| compound | symmetry | method | mean net atomic charge of Ir from Bader analysis [e] | mean net atomic charge of Sb from Bader analysis [e] |
|---|---|---|---|---|
| iridium triantimonide (IrSb₃) | Im3̄ | r²SCAN | -0.86 | 0.29 |